Calculated properties

At the optB88-vdW level, a (110)-oriented surface of tetragonal NbV2Mo (P4/mmm) (4.3 Å thick film) shows a near-Fermi-level density of states (DOS, window half-width ≈ 0.2 eV) of 1.610 states/eV per atom.

At the PBEsol+D3 level, hexagonal BaCdOS (P63mc) (remark: doubtful: it includes the strain energy of another functional's geometry) shows an enthalpy of formation of -1.9 eV per atom.